DFT results

[RPBE on rescaled rev-vdW-DF2 geometries] P in place of one Si atom in the top plane of the Si-terminated TaSi2(10-12) surface (remark: the same calculation in rev-vdW-DF2 missed its lab check on pure metals): substitution energy (P taken from gaseous PH3 minus 3/2 H2, Si returned to solid Si) = -0.66 eV, segregation energy (from the like site 4.2 Å deep, negative if this site is favored) = -0.76 eV
[r²SCAN+rVV10] Si(110) surface with its remaining dangling bonds terminated by H, reaction PH3(g) → PH2* + H* (dissociative adsorption) at two bonded surface atoms (bare Si and bare Si), lateral cell area of 1.25 nm²: P-Si distance at the transition state (a bond that the reaction forms) = 2.26 Å, H-Si distance at the transition state (a bond that the reaction forms) = 2.06 Å, P-H distance at the transition state (a bond that the reaction breaks) = 1.59 Å, lower bound on the transition state's imaginary frequency = 891 cm-1